First-principles data

We ran r2SCAN+rVV10//rev-vdW-DF2 on atomic oxygen adsorbed on molybdenum (321) with (CH3)3CN preadsorbed at 3.0 per nm² (1.67 nm² cell) (remark: the same calculation in rev-vdW-DF2 missed its lab check on clean surfaces; the layer has a lower arrangement that the search missed; the search may have missed a lower arrangement of the layer) and found that its formation energy relative to H2O(g) and H2(g) is -1.87 eV.